Calculated properties

DFT-r2SCAN run on P segregated to the coincidence interface between W(001) and TiN(001), energetically preferred site, 0.80 nm² of interface per solute atom, 8:9 surface cells matched at 45°, mismatch strain of -0.2% and -0.2% taken up by TiN (remark: an idealized interface, with no sites tried inside the TiN) finished: shortest P-W distance from the solute = 2.49 Å, shortest P-Ti distance from the solute = 2.62 Å, shortest P-N distance from the solute = 3.01 Å, Bader charge of the P solute = -1.13 e, Voronoi volume of the P solute = 15.9 Å³